GeO6SnZn2 (No. 146); rigid-ion Morse (force field); compression modulus: 165 GPa
(100) AgIn surface (No. 12), 14.3 Å film; PBEsol; electronic density of states near the Fermi level (within about 0.2 eV): 0.308 states/eV per atom
HfN4TiZr2 (No. 160); PBE; electronic density of states near the Fermi level (within about 0.4 eV): 0.338 states/eV per atom
1T-PtSe2, 2D sheet, 1 layer; PBE; E_vac − E_CBM: 4.3 eV
Br6MgSn2 (No. 162); MACE-MPA-0 (machine-learned potential); compression modulus: 28 GPa
Sb, (0001) thin film, about 15 Å thick, with Ge for the outermost Sb; PBEsol; electronic density of states near the Fermi level (within about 0.2 eV): 0.537 states/eV per atom
HfMoN2 (No. 174), Zr on the Hf site (Zr(Hf)) (3-fold site), 11.1% Zr; PBEsol; electronic density of states near the Fermi level (within about 0.4 eV): 0.196 states/eV per atom
CoSi2, (110) thin film, about 9 Å thick, with Ti for the outermost Si; r2SCAN; electron work function: 4.6 eV
Hf3N4 (No. 227), neutral H interstitial (H(i)), 28-atom cell; PBE; calculated widest gap in the density of states around E_F: 0.811 eV; calculated gap between the highest occupied and lowest unoccupied levels: 0.000 eV [experiment: undoped Hf3N4 (cubic (c-Hf3N4), I-43d): band gap 1.8 eV]
(0001) AlGaO3 surface (No. 148), 17.9 Å film; PBE; average nearest-neighbour interatomic distance: 1.885 Å; slab thickness between the outermost nuclei: 15.93 Å; minimum interatomic distance: 1.793 Å
BLiSTe (No. 25); PBE; electronic density of states near the Fermi level (within about 0.4 eV): 0.185 states/eV per atom
BaSrF2I2 (Imma); PBE; highest Γ-point phonon frequency of the simulation cell: 280.6 cm⁻¹